crystal, space group, case, functional, remark, surface energy [J/m²]
Y3Sc7, C2/m, "(010) surface, 9.4 Å film", BEEF-vdW, doubtful: it includes the strain energy of another functional's geometry, 1.1
Zr2AlSi2, "C2/c, #15", "(010) surface plane, film thickness 7.8 Å", hybrid DFT (HSE06), doubtful: it includes the strain energy of another functional's geometry, 1.8
Ag2HgGeSSe3, "Cm, #8", "(010) surface plane, film thickness 12.4 Å", r²SCAN+SOC, doubtful: it includes the strain energy of another functional's geometry, 0.3
LaIrPdGa2, "P4/nmm, #129", "(100) surface plane, film thickness 4.3 Å", DFT (PBEsol), -, 1.2